DFT results

| compound | case | functional | result |
|---|---|---|---|
| gas-phase protonolysis TS for InF3 + CH3C(O)OH → In(CH3C(O)O)F2 + HF | on the singlet potential energy surface | ωB97X-D3(BJ) | interatomic distance R(In-F) of the cleaving bond 2.30 Å; MBO(In–F) for the breaking bond 0.28; interatomic distance R(H-O) of the cleaving bond 1.62 Å; MBO(H–O) for the breaking bond 0.08; interatomic distance R(In-O) of the incipient bond 2.11 Å; MBO(In···O) for the bond being formed 0.83 |
| transition state for the gas-phase ligand-exchange reaction RhF6 + In(CH3)3 → Rh(CH3)F5 + In(CH3)2F | quartet path, step 2 of 2 | ωB97X-D3(BJ) | indium–fluorine distance for the bond that the reaction forms 2.02 Å; Mayer bond order of the new In–F bond made by the reaction 0.58 |
| the product complex of the gas-phase ligand exchange WOF4 + In(CH3)3 → WO(CH3)F3 + In(CH3)2F | singlet | ωB97X-V | indium–fluorine distance for the bond that the reaction forms 2.16 Å; Mayer bond order of the new In–F bond made by the reaction 0.34 |
| precursor complex for the gas-phase InF3 + SiHCl → In(SiHClF)F2 insertion | total electron spin 0 | ωB97X-D3(BJ) | In–F separation for the bond that undergoes scission in the reaction 2.16 Å; MBO of the In–F bond that breaks in the reaction 0.30; indium–silicon distance for the bond that the reaction forms 3.21 Å; Mayer bond order of the new In–Si bond made by the reaction 0.03; silicon–fluorine distance for the bond that the reaction forms 1.78 Å; Mayer bond order of the new Si–F bond made by the reaction 0.68 |